Calculated properties

formula	symmetry	system	functional	remark	result	experimental value
Ca2Pd6B	Fm-3m, #225	-	r²SCAN	-	D_calc 8.46 g/cm³; decomposition energy ΔEd (compound minus competing phases) -86 meV atom⁻¹; cohesive energy 4.58 eV atom⁻¹; density of states at the Fermi level 0.21 per eV per atom	-
MgB2C2	Pbcn, #60	(100) face	r²SCAN	may be polar	γ_surf 1.69 J/m2	-
ZrPt3	R-3m	-	r2SCAN+rVV10	-	ΔHf -1.11 eV atom⁻¹	ZrPt3 (P63/mmc): formation enthalpy = -552 kJ/mol, or -1.43 eV/atom (298 K)
Ca2Cu2OI5	C2/m, #12	-	HSE06	-	theoretical min. direct gap 2.98 eV	-
GaSbO4	P21/c, #14	-	HSE06	-	theoretical electronic band gap 3.10 eV	-
AgPb2Mg2V3O12	I41/acd	-	r2SCAN+U	-	modulus of rigidity (G) 45 GPa; E 117 GPa	-
Mg2GeO4	Fd-3m, #227	temperature: 150	r²SCAN	-	largest principal value of the r2SCAN BTE lattice thermal conductivity tensor at 150 K 104.27 W m-1 K-1; Tr(κL)/3 of the isotopically pure material at 150 K (BTE, r2SCAN functional) 115.96 W m-1 K-1; four-phonon contribution to the total scattering rate of heat-carrying phonons at 150 K (BTE, r2SCAN) 0.6 %; Λ at κ_cum/κL = 0.5 (r2SCAN phonon BTE, 150 K) 543.6 nm; BTE-calculated LTC along the a axis at 150 K using r2SCAN 104.27 W m-1 K-1; κL along b at 150 K (r2SCAN, phonon BTE) 104.27 W m-1 K-1	-
Na2Li2Ca8BiSb3O4	Pmmm, #47	-	r2SCAN+rVV10	-	D_calc 4.16 g/cm³; decomposition energy ΔEd (compound minus competing phases) 47 meV atom⁻¹; cohesive energy 4.15 eV atom⁻¹	-